Simulation summary

amorphous InGaZnO4 quenched at 3 K/ps, O atom (neighbours Ga at 1.85 Å (which has 4 O), In at 2.14 Å (4 O), Zn at 2.17 Å (4 O), Zn at 2.48 Å (5 O); 1.66 Å from the defect) at an O vacancy (charge +1; the missing O was bonded to 1 In, 1 Ga and 1 Zn; nearest metals In at 1.8 Å, Ga at 2.2 Å, Zn at 2.2 Å, Zn at 2.8 Å and Ga at 3.0 Å) by r²SCAN (remark: a learned potential made the glass; it may ionize in a larger cell; this form is never the stable one in HSE06) → local s spin magnetization inside the PAW sphere 0.008 electrons, atomic p spin population (PAW sphere) 0.062 electrons
amorphous mixed oxide of indium, gallium and zinc in the atomic proportions 3:1:2, O atom (bonded to 2 In and 1 Ga; 2.51 Å from the defect) at an O vacancy (charge 0; the missing O was bonded to 1 In, 2 Ga and 1 Zn; nearest metals In at 1.7 Å, Ga at 2.0 Å, Zn at 2.1 Å, Ga at 2.2 Å and In at 3.7 Å) by HSE06 on r2SCAN geometries (remark: such values missed their lab check; a learned potential made the glass; it may ionize in a larger cell; the sign means little, as η is near 1) → ¹⁷O quadrupole coupling C_Q (eQV_zz/h) 4.23 MHz
gaseous Pd(PF3)3, name: tris(trifluorophosphine)palladium by ωB97M-V//ωB97X-D3(BJ) → E(cation, optimized) − E(cation, neutral geometry) -1.32 eV, ΔE_relax (anion, neutral geometry → anion geometry) -0.35 eV
bare C54 TiSi2(001) surface, reaction Hacac → acac* + H* (by O-H scission; Hacac = acetylacetone (enol)), 1.57 nm² periodic slab, gas held at 10 Pa by transition-state theory on optB88-vdW//r2SCAN+rVV10 (remark: r2SCAN+rVV10 missed its lab check on sticking probabilities; assumes that the H is carried off; its electronic state is in doubt; other bonds change too; the slab has a lower form) → log₁₀ of the net reaction rate per surface site (s⁻¹) at 150 °C, side reactions ignored 3.1, log₁₀ of the net reaction rate per surface site (s⁻¹) at 250 °C, side reactions ignored 4.2, log₁₀ of the net reaction rate per surface site (s⁻¹) at 350 °C, side reactions ignored 4.3, log₁₀ of the net reaction rate per surface site (s⁻¹) at 450 °C, side reactions ignored 4.3
amorphous SiO2 with 4.1 OH per nm², reaction O-H* + SiMe2Cl2 → O-SiMe2Cl* + HCl (SiMe2Cl2 = dichlorodimethylsilane), 1.45 nm² cell by r2SCAN+rVV10 (remark: this method missed its lab check on barriers; one patch of a glass that a learned potential made; the reference surface relaxed to a lower form; the slab has a lower form) → TS energy relative to separated reactants 0.21 eV
HfO2/nitrided SiO2 on Si(001), O atom (bonded to 2 Si at 1.65 to 1.67 Å and 1 Hf at 2.49 Å; 2.7 Å into the amorphous SiO2 from the SiO2/HfO2 interface nearest the channel's lower face) in a stack by HSE (remark: one small model of the interface) → ground-state intrinsic atomic orbital (IAO) charge on the oxygen atom -0.90 e
XeF2 on the 0.25 ML fcc-O (2×2) precovered Ir(111) surface, molecular adsorption, coverage 0.98 nm⁻² by r2SCAN+rVV10 (remark: at best metastable, as a reacted form is lower in r2SCAN+rVV10) → Q_Bader(adsorbate), net -0.01 e, work function change upon adsorption -0.22 eV
decomposition of surface-bound WO(OH)Cl2 to surface-bound WOCl2 and OH on silicon-terminated tetragonal WSi2(112) by RPBE//rev-vdW-DF2 (remark: this method puts whole depositions too far uphill; the surface itself rearranges) → Δ_rE for separately adsorbed species -0.81 eV
gas-phase dissociative electron attachment e⁻ + Sn(NEtMe)4 → Sn(NEtMe)3 + NEtMe⁻ by B2GP-PLYP-D3(BJ)//ωB97X-D3(BJ) (remark: not checked against measurements) → 0 K thermochemical limit for the reaction 1.86 eV
a single Cu adatom on two layers of pseudomorphic Pd on Ru(0001) by transition-state theory on RPBE with r2SCAN+rVV10's prefactor (remark: not checked against measurements; the added element's arrangement is assumed) → hopping rate per path in the easiest direction at 25 °C 6.4e+10 s⁻¹
beta-Si3N4 (P63/m), vacancy of N, in its lowest form at each charge by HSE (remark: not checked against measurements) → relaxation volume of the defect with charge +1, electron chemical potential at the VBM -2.9 Å^3, charge-state +1 relaxation volume, Fermi level pinned to the conduction band edge -0.7 Å^3, biaxial strain coefficient of the formation energy ((001) plane, tensile strain positive) in charge state +1, Fermi energy at the valence-band maximum 84 meV/%, formation energy strain slope, uniaxial tension ∥ [100], q = +1, E_F − E_VBM = 0 24 meV/%
rearranged OH-terminated amorphous Al2O3 after adsorption of 3.6 HF/nm², A = 1.11 nm² per surface cell by r2SCAN+rVV10 (remark: a rebuilt layer, which a real surface needn't reach; one patch of a glass that a learned potential made) → q_F from Bader charge analysis, averaged over added F with 1 Al in the first coordination shell -0.88 e, mean F-Al bond length for added F bonded to 1 Al 1.712 Å
gaseous CrOF⁻, anion of: fluorooxochromium by ωB97M-V//ωB97X-D3(BJ) → multiplicity of the most stable spin state 5
SiH(NMe2)3 adsorbed on bare AlN(10-10), molecular adsorption, coverage 1.08 nm⁻² by rev-vdW-DF2//r2SCAN+rVV10 (remark: not checked against measurements; at best metastable, as a reacted form is lower in r2SCAN+rVV10) → E_slab+ads − E_slab − E_ads,free -2.30 eV
CrCl6³⁻ ion in water solution, octahedral structure, 2S + 1 = 4 by B3LYP-D4/C-PCM with no outer waters → zero-point energy correction 15.8 kJ/mol, harmonic symmetric stretching wavenumber ν_s(Cr–ligand) 249 1/cm, ligancy of Cr 6
the gas-phase dissociative ionization e⁻ + MoO2ClI → MoOClI + O⁺ + 2 e⁻ by PBE0-D3(BJ)//ωB97X-D3(BJ) (remark: not checked against measurements) → 0 K thermochemical limit for the reaction 19.65 eV